DFT results

r2SCAN-D4//ωB97X-D3(BJ) run on splitting of a free BHCl molecule into neutral BCl and H fragments (remark: not checked against measurements) finished: 0 K bond dissociation energy = 3.01 eV
rev-vdW-DF2 with HSE06 band edges run on cuprite (red copper oxide), Sn atom occupying a Cu lattice site, μi = μi(pure element) for every species (remark: not converged with the cell's size; not checked against measurements) finished: midgap formation energy = 0.40 eV, ground-state defect charge for EF − EV = Eg/2 = 1 e
HSE06 run on ZnO (zinc monoxide), Li interstitial, in the q = +1 charge state finished: d(Li–O) for the 3 closest O atoms = 1.92 angstrom, spring constant along the Li–O axis for each of the 3 nearest O atoms = 2.0 eV/Å², d(Li–Zn) for the 3 closest Zn atoms = 2.42 angstrom, spring constant along the Li–Zn axis for each of the 3 nearest Zn atoms = 2.7 eV/Å², Li–Zn distance (4th to 6th nearest Zn atoms) = 2.45 angstrom, Li–Zn stretching force constant for the 4th to 6th nearest Zn atoms = 2.5 eV/Å²
ωB97M(2)//PBE0-D3(BJ) run on the gas-phase reaction SiCl3N(C(CH3)(NCH3))(CH3) → CH3NC(CH3)NCH2 + SiHCl3 (remark: the same calculation in ωB97M-V missed its lab check on main-group barriers) finished: ΔH‡ at 298 K for one step = 256.7 kJ mol⁻¹
transition-state theory on optB88-vdW//r2SCAN+rVV10 run on OH-terminated amorphous SiO2 (4.1 OH nm⁻²), reaction O-[C3H9Si]* + MoO2Cl2 → O-MoOCl2(O[C3H9Si])* at a full inhibitor layer of (dimethylamino)trimethylsilane (bound by SiMe3(NMe2) + H* → SiC3H9* + C2H7N; 2.8 per nm²), surface cell area 1.45 nm², p = 10 Pa (remark: not checked against measurements; an unconfirmed saddle; one patch of a glass that a learned potential made; the slab has a lower form; with estimated vibrations) finished: log10 k_fwd (k_fwd in s⁻¹, adsorbed reactant) at 400 °C = 0.9
rev-vdW-DF2 run on K adatom defect in free-standing monolayer MoTe2 (2H phase) (remark: a carrier spreads over the cell; such values missed their lab check) finished: transition level ε(-1/0) measured from the VBM = 1.46 eV, transition level ε(-1/0) measured down from the CBM = -0.35 eV, (0/-1) transition level referenced to vacuum = -3.62 eV
PBE0-D3(BJ) run on the gas-phase reaction NiF2 + H2 → NiHF + HF (remark: not checked against measurements; the saddle lies below the separated products; oxidative addition wasn't searched) finished: one-step activation enthalpy at 298 K relative to the separated reactants = 67.0 kJ mol⁻¹, entropy change from separated reactants to the transition state of one step (298 K, 1 bar) = -89 J/(mol K)
PBEsol ΔSCF on r2SCAN+rVV10 geometries run on NH2/NH-terminated β-Si3N4(0001) with 6.0 NH2 nm⁻² and 6.0 NH nm⁻², Hf atom (in C6H18HfN3; bonded to 3 N, and to 2 N of the surface) of the adsorbed product of the step N-Hf(NEtMe)3* + NH3 → N-Hf(NH2)(NEtMe)2* + HNEtMe (earlier: Hf(NEtMe)4 binds at N-H and loses NEtMe as HNEtMe), adsorption density 0.67 nm⁻² (remark: not checked against measurements; the product may have lower forms; less sure for a transition metal in a compound) finished: Hf 4f7/2 XPS chemical shift vs. Hf bonded to 4 N in TEMAHf vapor = -1.03 eV
RPA@PBEsol//r2SCAN+rVV10 run on AlMe3 adsorbed on Ru(0001), with a quarter layer of O in hcp hollows (2×2), coverage 0.99 per nm², intact (remark: not checked against measurements; partly dissociated, with a bond stretched by over 18%; counts from the monomer, though the vapour can be largely dimers; at best metastable, as a reacted form is lower in r2SCAN+rVV10) finished: binding energy to the surface (negative if bound) = -1.37 eV
transition-state theory on rev-vdW-DF2//r2SCAN+rVV10 run on bare Cu(111), reaction [C4H4N]* + HfCp(NMe2)3 → NMe2* + [C4H4N]Hf(C5H5)(NMe2)2* (HfCp(NMe2)3 = (cyclopentadienyl)tris(dimethylamido)hafnium) at a full inhibitor layer of pyrrole (bound by pyrrole → C4H4N* + ½ H2; 4.0 per nm²), 1.48 nm² cell, gas at 10 Pa (remark: not checked against measurements; from a constrained structure, not a true saddle; with estimated vibrations) finished: log10 k_fwd (k_fwd in s⁻¹, adsorbed reactant) at 250 °C = -3.0
r2SCAN-D4//ωB97X-D3(BJ) run on gas-phase dissociative electron attachment e⁻ + AlCl(NEt2) → AlCl + NEt2⁻ (remark: not checked against measurements) finished: thermochemical threshold at 0 K = 1.38 eV
r2SCAN-D4//ωB97X-D3(BJ) run on the gas-phase dissociative ionization e⁻ + IrOBr3 → IrOBr2 + Br⁺ + 2 e⁻ (remark: not checked against measurements) finished: thermochemical threshold at 0 K = 13.76 eV
LAK on r2SCAN geometries run on a-GaZnO (Ga:Zn = 1:5), O atom (bonded to 4 Zn at 1.92 to 1.95 Å), quenched structure 2, no defects (remark: such values missed their lab check; a learned potential made the glass) finished: NQCC C_Q for ¹⁷O = 2.19 MHz
rev-vdW-DF2 run on SiHN(CH3)2* on the Si-terminated RhSi(011) surface (MnP structure type, axes b < a < c) finished: q_ads (Bader) = 0.25 e, ΔΦ upon adsorption (1 adsorbate per 1.58 nm²) = -0.66 eV, wavenumber of the stiffest harmonic adsorbate mode = 3014 cm^-1
PBEsol on HSE06 geometries run on bixbyite diindium trioxide in Ia-3, defect pair of a Sn atom occupying an In lattice site and a vacant In site, charge -1, spin 1/2, on the In site with 6 O at a mean 2.18 Å and the In site with 6 O at a mean 2.19 Å, about C1 symmetry, nucleus: O with 4 In at 2.17 to 2.26 Å, 2.73 Å from the atom with the most spin (remark: this charge is never the stable one) finished: isotropic hyperfine interaction with the oxygen-17 nucleus = -0.30 MHz, anisotropic part b of the ¹⁷O hyperfine interaction (A∥ = a_iso + 2b) = -10.0 MHz, CQ(¹⁷O) = 1.70 MHz, site spin magnetisation (Voronoi-cell integration) = 0.060 electrons
LAK on r2SCAN geometries run on Ga2O3 in the amorphous phase, Ga atom (bonded to 5 O; 2.99 Å from the defect) at interstitial H (charge +1; as a hydroxyl; nearest metals Ga at 2.4 Å, Ga at 2.5 Å, Ga at 3.0 Å, Ga at 3.3 Å and Ga at 3.4 Å) (remark: such values missed their lab check; a learned potential made the glass) finished: C_Q(⁷¹Ga) = 12.9 MHz
optB88-vdW//r2SCAN+rVV10 run on bare tungsten(110), reaction MoOCl4 → MoOCl3* + Cl* at a full inhibitor layer of butanethiol (bound by BuSH → C4H9* + S* + ½ H2; 2.7 per nm²), less one molecule per cell,, 1.48 nm² periodic slab model (remark: not checked against measurements; other bonds change too) finished: reaction energy before product desorption, relative to the separated reactants = -5.26 eV
TASK on r2SCAN geometries run on 3C-SiC (F-43m) containing 1.5×10²¹ cm⁻³ of substitutional Bi_Si (3.12% of the Si sublattice), periodically repeated neutral dopants, lattice constants fixed at the undoped r2SCAN values, no SOC (remark: the same calculation in HSE06 missed its lab check) finished: rigid-band conductivity effective mass of the pure host at the same free-electron density = 0.348 m_e, unscreened plasma energy of the undoped host in the rigid-band approximation at the same electron concentration = 2.45 eV
r2SCAN on HSE06 geometries run on rutile tin(IV) oxide in P4_2/mnm, vacant Sn site, charge -2, spin 1, about Ci symmetry, nucleus: Sn with 6 O at 1.97 to 2.11 Å, 3.41 Å from the atom with the most spin, mean of 2 alike (remark: this charge is never the stable one; the isotropic part lacks core polarization) finished: isotropic component of the tin-119 hyperfine tensor = 16.8 MHz, ¹¹⁹Sn dipolar hyperfine coupling T (A∥ = a_iso + 2T) = -0.73 MHz
a collision-limit estimate on ωB97M(2)//PBE0-D3(BJ) run on gas-phase reaction TiF4(NH3) → TiF4 + NH3 (remark: not checked against measurements) finished: log10 of the upper-bound first-order rate constant (s⁻¹) in the high-pressure limit at 200 °C = 8.6, log10 of the upper-bound first-order rate constant (s⁻¹) in the high-pressure limit at 300 °C = 10.0, log10 of the upper-bound first-order rate constant (s⁻¹) in the high-pressure limit at 400 °C = 11.0
HSE06 run on rutile germanium(IV) oxide, Zn atom occupying a Ge lattice site, energetically preferred configuration in each charge state (remark: the supercell may bias an open shell's anisotropy; not checked against measurements) finished: formation energy shift per percent of tensile biaxial (001) strain, q = -1, at EF = EV = -140 meV/%, dE^f/dε under [100] uniaxial tension, charge state -1, EF = EV = -38 meV/%
HISS run on V_O in amorphous In-Ga-Zn-O (In:Ga:Zn = 1:3:6 at. ratio), model 7 (154 atoms/cell), Fermi level at EC, reservoir ½O2 (remark: a learned potential made the glass; not checked against measurements) finished: min. E_f over sites (charge state +2) = 3.90 eV, min. E_f over sites (charge state 0) = 2.71 eV
ωB97M-V//ωB97X-D3(BJ) run on electron-impact ion-pair formation from gas-phase TiF4(PH3) producing TiF4⁻ and PH3⁺ (remark: not checked against measurements) finished: thermochemical threshold at 0 K = 8.26 eV
PBEsol run on interfacial W in the Ir(111)/SiO2(0001) coincidence interface (crystalline SiO2, α-quartz structure, O-terminated), interfacial solute density of one atom per 0.83 nm², 13:4 surface cells in coincidence at 13.9°, SiO2 side strained by -0.4% and -0.4% (remark: not checked against measurements; an idealized interface, with no sites tried inside the SiO2; the partner has distorted) finished: ΔE_seg for the most stable segregation site, bulk Ir substitutional reference (negative = attractive) = -1.26 eV